{"formula": "NiPdZn10", "sg": "C2/m", "xc": "DFT (PBEsol)", "density of states within about 0.4 eV of the Fermi level [states/eV per atom]": 0.265}
{"formula": "Pb6SeTe5", "sg": "C2/m", "xc": "r2SCAN0", "calculated band gap [eV]": 1.8}
{"formula": "HfSn2", "sg": "I4/mcm", "xc": "HSE06 hybrid DFT", "remark": "without LO-TO splitting", "top optical phonon [cm⁻¹]": 203}
{"formula": "ZnHgS2", "sg": "P-4m2", "xc": "DFT (PBEsol)", "highest zone-centre vibration of the computed cell [cm⁻¹]": 298.9, "energy of mixing from ZnS and HgS in the F-43m structure [meV/atom]": 18.27}